We ran CCSD(T)//PBE0-D3(BJ) on the gas-phase reaction ZrI4 → ZrI3 + I (remark: not checked against measurements) and found that its reaction enthalpy at 298 K is 330.3 kJ/mol.